DFT results

Crystal & Symmetry & Functional & Result \\
\hline
InAlO3 & R3c & DFT-PBE & Voigt–Reuss–Hill shear modulus 94.39 GPa; Young's modulus E in the Hill approximation 238.4 GPa; elastic constant C11 351.5 GPa; elastic constant C12 142.8 GPa; elastic constant C13 81.35 GPa \\
tetragonal FNaNb4O5 & P4/mmm & SevenNet-l3i5 (machine-learned potential) & Voigt–Reuss–Hill shear modulus 56.66 GPa; Young's modulus E in the Hill approximation 150.7 GPa; elastic constant C11 388.9 GPa; elastic constant C12 86.19 GPa; elastic constant C13 64.83 GPa; elastic constant C33 195.8 GPa \\
tetragonal KNb2O6Sr & P4/mmm & MACE-MPA-0 (machine-learned potential) & Voigt–Reuss–Hill shear modulus 84.70 GPa; Young's modulus E in the Hill approximation 216.4 GPa; VRH Poisson's ratio 0.278; speed of sound (longitudinal, polycrystalline) 7.393 km s⁻¹; aggregate shear-wave velocity VS 4.103 km s⁻¹; Debye temperature from elastic wave velocities 571.7 K \\
HfGeO4 & Pc & SevenNet-0+D3(BJ) (machine-learned potential) & Voigt–Reuss–Hill shear modulus 82.62 GPa; Young's modulus E in the Hill approximation 217.0 GPa; VRH Poisson's ratio 0.313; speed of sound (longitudinal, polycrystalline) 6.060 km s⁻¹; aggregate shear-wave velocity VS 3.161 km s⁻¹; Debye temperature from elastic wave velocities 480.1 K \\
half-Heusler BiNiY & - & DFT-PBEsol & Voigt–Reuss–Hill shear modulus 55.26 GPa; Young's modulus E in the Hill approximation 137.7 GPa; elastic constant C11 185.1 GPa; elastic constant C12 43.22 GPa; elastic constant C44 46.71 GPa; VRH Poisson's ratio 0.246 \\
trigonal Al2Bi3In & P3m1 & DFT-PBE & Voigt–Reuss–Hill shear modulus 18.49 GPa; Young's modulus E in the Hill approximation 47.40 GPa; elastic constant C11 62.77 GPa; elastic constant C12 24.29 GPa; elastic constant C13 20.69 GPa; elastic constant C33 68.57 GPa \\
TiSiO4 & F-43m & DFT-PBEsol & Voigt–Reuss–Hill shear modulus 25.66 GPa; Young's modulus E in the Hill approximation 71.69 GPa; elastic constant C11 138.6 GPa; elastic constant C12 104.6 GPa; elastic constant C44 33.86 GPa; VRH Poisson's ratio 0.397 \\
GeSi9 & Imm2 & Tersoff (force field) & Voigt–Reuss–Hill shear modulus 52.69 GPa; Young's modulus E in the Hill approximation 133.5 GPa; VRH Poisson's ratio 0.267; empirically predicted hardness HV 7.956 GPa; speed of sound (longitudinal, polycrystalline) 7.883 km s⁻¹; aggregate shear-wave velocity VS 4.446 km s⁻¹ \\